Computed values

## AlTcSi [P4/nmm]
HSEsol results
energy of formation: -0.83 eV/atom

## NiSc₂S [Cmcm]
DFT (r2SCAN) results
energy of formation: -1.27 eV/atom

## NiCaGe₂ [Cmcm]
DFT (r2SCAN) results
energy of formation: -0.57 eV/atom

## InTaO3 [P4mm], no spin
r2SCANh results
energy of formation: -2.31 eV/atom

## Zn₄Ca₃ON₄ [R3̄m]
DFT (r2SCAN) results
energy of formation: -0.99 eV/atom

## AlB2-type TaB₂
DFT (PBEsol) results
energy of formation: -0.72 eV/atom
experimental value: formation enthalpy -209.3 kJ/mol, or -0.7231 eV/atom (298 K)

## NbTaCaO₄ [Pmc2₁]
DFT (r2SCAN) results
energy of formation: -2.90 eV/atom

## Cd₃Cu₆Sb₄S₁₂ [R3]
hybrid DFT (HSE06) results
energy of formation: -0.42 eV/atom

## BiPbTe₄ [P3̄m1]
DFT (r2SCAN) results
energy of formation: -0.25 eV/atom

## Al₅LiS₈ [I4̄m2]
DFT (r2SCAN) results
energy of formation: -1.27 eV/atom

## NaAgZnSiS4 [Pc]
r2SCAN+rVV10 results
energy of formation: -0.86 eV/atom

## VAcO₃ [I4/mcm]
DFT (r2SCAN) results
energy of formation: -3.29 eV/atom